Calculations on the (100) surface of MgGa2SiP4 [I-4] with the study of adsorption in HSE06+D4 (starting from r²SCAN's structures) yield an E_ads(H) from HSE06+D4 of -0.40 eV.
Calculations on a Zr3In(100) slab [Pm-3n] with the study of adsorption in HSE06+D4 (starting from r²SCAN's structures) yield an E_ads(H) from HSE06+D4 of -1.18 eV.
With the study of adsorption in HSE06+D4 (starting from r²SCAN's structures), we obtain for the (001) surface of Pd3PbSn5 [P4/nmm] an E_ads(H) from HSE06+D4 of 0.24 eV, an E_ads of CO (HSE06+D4) of -0.98 eV and an E_ads(H) − E_ads(CO) (HSE06+D4) of 1.22 eV.
Calculations on a Hf3TaSi6As2(001) slab [P-1] with the study of adsorption in HSE06+D4 (starting from r²SCAN's structures) yield an E_ads(H) from HSE06+D4 of -0.16 eV, an E_ads of OH (HSE06+D4) of 0.43 eV and an E_ads(H) − E_ads(OH) (HSE06+D4) of -0.59 eV.
With the study of adsorption in HSE06+D4 (starting from r²SCAN's structures), we obtain for a CaAgTlIn(001) slab [Pmma] an E_ads(H) from HSE06+D4 of 0.23 eV, an E_ads of CO (HSE06+D4) of -0.65 eV and an E_ads(H) − E_ads(CO) (HSE06+D4) of 0.88 eV.
With the study of adsorption in HSE06+D4 (starting from r²SCAN's structures), we obtain for a MnAs2O6(0001) slab [P-31m] (slab: large) an E_ads(H) from HSE06+D4 of 0.64 eV.
With the study of adsorption in HSE06+D4 (starting from r²SCAN+rVV10's structures), we obtain for a Rb2CrSe3(11-1) slab [C2/m] (slab: large) an E_ads(H) from HSE06+D4 of -0.19 eV.
Calculations on a Sc5Hf5C2N8(100) slab [Cmmm] with the study of adsorption in HSE06+D4 (starting from r²SCAN's structures) yield an E_ads(H) from HSE06+D4 of -0.14 eV.
With the study of adsorption in HSE06+D4 (starting from r²SCAN's structures), we obtain for the (105) surface of TaNb4C5 [Immm] an E_ads(H) from HSE06+D4 of 0.01 eV.
Calculations on a Na2Ca2SiTe(01-12) slab [R-3m] (slab: large) with the study of adsorption in HSE06+D4 (starting from r²SCAN+rVV10's structures) (remark: at this coverage) yield an E_ads(H) from HSE06+D4 of 0.35 eV.
With the study of adsorption in HSE06+D4 (starting from r²SCAN's structures), we obtain for a Mo3Al2C(110) slab [P4132] an E_ads(H) from HSE06+D4 of -1.03 eV, an E_ads(N) from HSE06+D4 of -1.37 eV and an E_ads(H) − E_ads(N) (HSE06+D4) of 0.34 eV.
Calculations on the (10-10) surface of Zr15WN16 [P-3m1] with the study of adsorption in HSE06+D4 (starting from r²SCAN's structures) (remark: on one of two sides that nearly tie) yield an E_ads(H) from HSE06+D4 of -1.09 eV and an E_ads(H) − E_ads(N) (HSE06+D4) of 0.40 eV.
With the study of adsorption in HSE06+D4 (starting from r²SCAN's structures), we obtain for the (10-12) surface of Mg2CdO3 [P-3m1] (remark: at this coverage) an E_ads(H) from HSE06+D4 of 0.34 eV.
With the study of adsorption in HSE06+D4 (starting from r²SCAN's structures), we obtain for the (100) surface of irarsite (IrAsS) [P213] an E_ads(H) from HSE06+D4 of -0.65 eV.
With the study of adsorption in HSE06+D4 (starting from r²SCAN's structures), we obtain for an AuHf30C15PBr29(001) slab [Cm] an E_ads(H) from HSE06+D4 of -0.55 eV.
With the study of adsorption in HSE06+D4 (starting from r²SCAN+rVV10's structures), we obtain for a high-pressure delta-V2O5(111) slab an E_ads(H) from HSE06+D4 of -1.51 eV.